First-principles data

compound & case & method & remark & result \\
\hline
amorphous HfO$_2$ with 6.7 OH/nm² & reaction Hf(OiPr)4 → Hf(OiPr)3* + OiPr* (Hf(OiPr)4 = tetraisopropoxohafnium), lateral cell area: 2.39 nm² & rev-vdW-DF2//r2SCAN+rVV10 & not checked against measurements; one patch of a glass that a learned potential made; other bonds change too & ΔE, separated reactants → adsorbed products -2.22 eV \\
clean TiN(100) surface & tris(methylcyclopentadienyl)yttrium adsorbed on a full inhibitor layer of butanethiol (bound by BuSH → C4H9S* + ½ H2; 5.6 per nm²), less one molecule per cell,, lateral cell area: 1.78 nm² & r2SCAN+rVV10 & not checked against measurements; its electronic state is in doubt; the reference layer relaxed to a lower form & molecular ΔE$_{ads}$ (negative for binding) -0.66 eV \\
amorphous SiO2 with 4.1 OH per nm² & reaction Co(CO)3(NO) → Co(CO)2(NO)* + CO, 1.45 nm² cell & ωB97M-V//r2SCAN+rVV10 & r2SCAN+rVV10 missed its lab check on barriers; its electronic state is in doubt; one patch of a glass that a learned potential made; the slab has a lower form & E$_a$ from the adsorbed state 1.09 eV; transition-state level, with the zero of energy at the separated reactants 0.40 eV \\
Cu2O(100) with 5.6 bridging OH per nm² (a model of copper's native oxide) & reaction O-[C6H11]* + HfCl4 → O-HfCl3* + [C6H11]Cl at a full inhibitor layer of 3-hexyne (bound by hexyne + H* → C6H11*; 2.8 per nm²), 1.43 nm² cell, gas at 10 Pa & transition-state theory on rev-vdW-DF2//r2SCAN+rVV10 & not checked against measurements; a higher saddle may lie on the way; an unconfirmed saddle; other bonds change too; the separated products may be too high; with estimated vibrations & log10(r$_{net}$ / s⁻¹) per site at 150 °C, competing reactions neglected -26.4; log10(r$_{net}$ / s⁻¹) per site at 250 °C, competing reactions neglected -21.6; log10(r$_{net}$ / s⁻¹) per site at 350 °C, competing reactions neglected -18.3 \\
H/Si$_{0.5}$Ge$_{0.5}$(100)-(2×1) (two H per dimer, one on each atom) & reaction Si-H* + Hf(NMe2)4 → Si-NMe2* + HfH(NMe2)3 (Hf(NMe2)4 = tetrakis(dimethylamido)hafnium), 1.22 nm² periodic slab, gas held at 10 Pa & transition-state theory on optB88-vdW//r2SCAN+rVV10 & r2SCAN+rVV10 missed its lab check on sticking probabilities; an approximate top, which may be no true saddle; one random arrangement of the alloy; with estimated vibrations & log10[k(250 °C)/s⁻¹] for the adsorbed precursor state reacting 4.3 \\
disordered RuO2 layer on Ru(0001), with 3.8 OH per nm² (a model of ruthenium's native oxide), carrying the product of O-H* + RuO4 → O-RuO3(OH)* & reaction RuO3(OH)* + H2 → RuHO2(OH)2*, lateral cell area: 1.57 nm² & RPBE//r2SCAN+rVV10 & not checked against measurements; its electronic state is in doubt; one patch of a glass that a learned potential made; the reference surface relaxed to a lower form; the surface rearranged as it relaxed & E$_a$ from the adsorbed state 0.79 eV; transition-state level, with the zero of energy at the separated reactants 1.18 eV; ΔE, separated reactants → adsorbed products -0.18 eV \\
GaN(0001) with 3/4 ML OH and 1/4 ML H$_2$O on the top-layer Ga atoms & reaction O-H* + MoO2Cl2 → O-MoOCl2(OH)*, lateral cell area: 1.05 nm² & ωB97M-V//r2SCAN+rVV10 & r2SCAN+rVV10 missed its lab check on barriers; other bonds change too; the polar slab has an unscreened field; the slab has a lower form & transition-state level, with the zero of energy at the separated reactants -0.59 eV \\
clean W(110) & reaction MoO2(acac)2 → MoO(acac)2* + O* (MoO2(acac)2 = bis(acetylacetonato)dioxomolybdenum) at a full inhibitor layer of acetic acid (bound by AcOH → C2H3O2* + ½ H2; 7.4 per nm²), less one molecule per cell,, lateral cell area: 1.48 nm² & rev-vdW-DF2//r2SCAN+rVV10 & not checked against measurements; the inhibitors move aside, over an unknown barrier & ΔE, separated reactants → adsorbed products -0.76 eV \\
amorphous MoO$_3$ with 4.1 OH/nm² (model of the native oxide on Mo) & reaction Ru(tmm)(CO)3 → Ru(tmm)(CO)2* + CO (Ru(tmm)(CO)3 = tricarbonyl(trimethylenemethane)ruthenium) at a full inhibitor layer of ethanol (bound by EtOH + OH* → C2H5O* + H2O; 3.4 per nm²), 1.46 nm² periodic slab, gas held at 10 Pa & transition-state theory on r2SCAN+rVV10 & not checked against measurements; from a constrained structure, not a true saddle; one patch of a glass that a learned potential made; with estimated vibrations & log10 of the attempt frequency for reaction from the adsorbed state in s⁻¹ at 250 °C 14.0; log10[k(250 °C)/s⁻¹] for the adsorbed precursor state reacting -3.2 \\
clean Cu(111) & H2O adsorbed on a full inhibitor layer of diethyl sulfide (bound by Et2S → C4H9S* + ½ H2; 2.7 per nm²), lateral cell area: 1.48 nm² & transition-state theory on rev-vdW-DF2//r2SCAN+rVV10 & r2SCAN+rVV10 missed its lab check on layers' densities and losses & Arrhenius activation energy E$_a$,des for desorption of the intact molecule, T = 250 °C 0.26 eV; log10 of the molecular desorption rate constant in s⁻¹ at 150 °C 12.0; log10 of the molecular desorption rate constant in s⁻¹ at 250 °C 12.7; log10 of the molecular desorption rate constant in s⁻¹ at 350 °C 13.1 \\
bare (001) face of TiSi$_2$ in the C54 structure (Strukturbericht notation) & reaction C2H5O* → C2H5* + O* at a full inhibitor layer of ethanol (bound by EtOH → C2H5O* + H*; 5.1 per nm²), lateral cell area: 1.57 nm² & r2SCAN+rVV10 & other bonds change too; the slab has a lower form & d$_{TS}$(O–C) of the bond cleaved in the reaction 2.20 Å; lower bound on the imaginary frequency of the transition state 420 cm^-1 \\
Si(100)-(2×1), with one OH and one H on each dimer, and every OH on the same side of the row & reaction Si-H* + Ru(tmm)(CO)3 → Si-Ru(CO)3(tmm·H)* (Ru(tmm)(CO)3 = tricarbonyl(trimethylenemethane)ruthenium) at a full inhibitor layer of (dimethylamino)trimethylsilane (bound by SiMe3(NMe2) + H* → SiC3H9* + C2H7N; 3.4 per nm²), 1.18 nm² cell, gas at 10 Pa & transition-state theory on optB88-vdW//r2SCAN+rVV10 & not checked against measurements; a surface atom is drawn up, over an unknown barrier; an electron may have moved between the precursor and the surface; from a constrained structure, not a true saddle; its electronic state is in doubt; other bonds change too; the final products' energy is unknown; with estimated vibrations & log10(r$_{net}$ / s⁻¹) per site at 150 °C, competing reactions neglected -66.0; log10(r$_{net}$ / s⁻¹) per site at 250 °C, competing reactions neglected -53.6; log10(r$_{net}$ / s⁻¹) per site at 350 °C, competing reactions neglected -45.2 \\
amorphous WO3 with 4.1 OH per nm² (a model of tungsten's native oxide), carrying the product of O-H* + MoCp2H2 → O-MoH2(C5H5)* + CpH & reaction MoH2(C5H5)* + H2 → MoH3(C5H5)* + H* (with that H on an atom that held the fragment), 1.46 nm² cell, gas at 10 Pa & transition-state theory on r2SCAN+rVV10 & not checked against measurements; a higher saddle may lie on the way; an unconfirmed saddle; one patch of a glass that a learned potential made & Arrhenius activation energy of the reaction from the adsorbed state at 250 °C 0.74 eV; log10 of the attempt frequency for reaction from the adsorbed state in s⁻¹ at 250 °C 10.7; log10[k(250 °C)/s⁻¹] for the adsorbed precursor state reacting 3.6; log10 of the site-normalised forward rate (s⁻¹) at 250 °C, reverse step neglected -4.5 \\
amorphous InGaZnO$_4$ with 6.9 OH/nm² & reaction MoF6 → MoF5* + F* (with one of the surface's O pulled off it and onto the Mo), lateral cell area: 1.16 nm² & optB88-vdW//r2SCAN+rVV10 & not checked against measurements; one patch of a glass that a learned potential made; other bonds change too; the slab has a lower form & ΔE, separated reactants → adsorbed products -2.04 eV \\
(110)-oriented Mo with a (2×1) superstructure of O in threefold hollows (one O per two surface Mo atoms) & MoF6 adsorbed, 1.12 nm² periodic slab, gas held at 10 Pa & transition-state theory on optB88-vdW//r2SCAN+rVV10 & not checked against measurements; includes a rearrangement of the surface & lg θ$_{eq}$ for molecular adsorption at 250 °C, with no reactions considered 0.0 \\
clean Ru(0001) & reaction Ru(acac)2(CO)2 → Ru(acac)2(CO)* + CO* (Ru(acac)2(CO)2 = bis(acetylacetonato)dicarbonylruthenium) at a full inhibitor layer of bis(dimethylamino)dimethylsilane (bound by SiMe2(NMe2)2 → SiC6H17N2* + ½ H2; 1.9 per nm²), less one molecule per cell,, lateral cell area: 1.57 nm² & r2SCAN+rVV10 & - & partial charge of the reacting C atom at the transition state from Bader analysis 0.78 e \\
amorphous Si3N4 with 4.3 NH2 and 4.3 NH per nm² & reaction N-H* + Hf(NMe2)4 → N-Hf(NMe2)3* + HNMe2 (Hf(NMe2)4 = tetrakis(dimethylamido)hafnium) at a full inhibitor layer of pinacolborane (bound by HBpin + H* → BC6H12O2* + H2; 1.7 per nm²), 1.16 nm² cell & r2SCAN+rVV10 & one patch of a glass that a learned potential made; the slab has a lower form & partial charge of the reacting Hf atom at the transition state from Bader analysis 2.49 e \\
bare Cu(111) versus amorphous SiO2 with 4.1 OH per nm² & initial uptake of trihydrido(trimethylamine)aluminium with no inhibitor, precursor at 10 Pa & transition-state theory on rev-vdW-DF2//r2SCAN+rVV10 (no better than guessing on published processes) & this method missed its lab check on sticking probabilities; first steps on ideal surfaces, not a film's selectivity; one patch of a glass that a learned potential made; the slab has a lower form; this approach missed its lab check on selectivity; uptake on Cu(111) may be too high & log10 of the uptake selectivity for Cu(111) over SiO$_2$ (ratio of rates) at 150 °C 0.0; log10 of the uptake selectivity for Cu(111) over SiO$_2$ (ratio of rates) at 250 °C 0.0; log10 of the uptake selectivity for Cu(111) over SiO$_2$ (ratio of rates) at 350 °C 0.2 \\
amorphous TiO2 with 4.1 OH per nm², carrying the product of Mo(C6H6)2 → Mo(C6H6)* + C6H6 & H2 adsorbed, 1.46 nm² cell & rev-vdW-DF2//r2SCAN+rVV10 & not checked against measurements; one patch of a glass that a learned potential made; the precursor's own reaction is doubtful & molecular ΔE$_{ads}$ (negative for binding) -0.61 eV \\
bare cubic TaN(100), distorted & HfCl4 adsorbed on a full inhibitor layer of bis(dimethylamino)dimethylsilane (bound by SiMe2(NMe2)2 → SiC4H12N* + C2H6N*; 1.3 per nm²), 1.54 nm² cell & r2SCAN+rVV10 & its electronic state is in doubt; the ideal slab's distortion is peculiar to this cell & closest approach of the molecule's Cl to any surface Ta atom 2.62 Å; closest approach of the molecule's Hf to any surface N atom 2.10 Å; precursor Hf height above the top non-hydrogen atom of the undisturbed layer -0.7 Å; net Bader charge on the adsorbed molecule -0.31 e \\
H/4H-SiC(0001) (one H on every first-layer Si) & RuO4 adsorbed, 0.98 nm² periodic slab, gas held at 10 Pa & transition-state theory on HSE06-D3(BJ)//r2SCAN+rVV10 & not checked against measurements; on the hexagonally stacked one of this polytype's two terraces & lg θ$_{eq}$ for molecular adsorption at 250 °C, with no reactions considered -7.8 \\
clean Co(0001) & reaction Hf(NEtMe)4 → Hf(NEtMe)3* + NEtMe* (Hf(NEtMe)4 = tetrakis(ethylmethylamido)hafnium), lateral cell area: 1.47 nm² & rev-vdW-DF2//r2SCAN+rVV10 & r2SCAN+rVV10 missed its lab check on barriers; from a constrained structure, not a true saddle & E$_a$ from the adsorbed state 0.31 eV; transition-state level, with the zero of energy at the separated reactants -1.77 eV \\
pristine Si–Co–Si trilayer-terminated CoSi$_2$(111) & tetrakis(dimethylamido)hafnium adsorbed on a full inhibitor layer of butanethiol (bound by BuSH → C4H9S* + H*; 3.6 per nm²), less one molecule per cell,, 1.10 nm² periodic slab, gas held at 10 Pa & transition-state theory on rev-vdW-DF2//r2SCAN+rVV10 & not checked against measurements; with estimated vibrations & lg θ$_{eq}$ for molecular adsorption at 250 °C, with no reactions considered -6.5 \\